amorphous Al2O3 with 7.2 F per nm², surface Al atom (bonded to 3 O and F, and to F of the adsorbate; 3.2 Å below the adsorbate-free surface's top heavy atom) beside reacted XeF2 (split into Xe (with no bond to the surface) and 2 × F (on Al)), coverage 0.90 per nm²
functional: r2SCAN on r2SCAN+rVV10 geometries
remark: one small patch, and a learned potential made the glass; the surface is metastable, as it has a lower form; other products may be lower
Bader charge of Al (ground state): 2.52 e
Bader charge of Al (with the core hole, counting its charge): 3.04 e

w-AlN, arsenic atom occupying a nitrogen lattice site, q = 0
functional: r2SCAN meta-GGA
Bader charge of Al (mean over 3 atoms 2.2 Å from the defect's centre): 2.34 e
Bader charge of Al (one atom 2.3 Å from the defect's centre): 2.36 e
Bader charge of Al (one atom 3.1 Å from the defect's centre): 2.40 e
Bader charge of N (mean over 10 atoms 3.2 Å from the defect's centre): -2.40 e
Bader charge of N (one atom 4.9 Å from the defect's centre): -2.41 e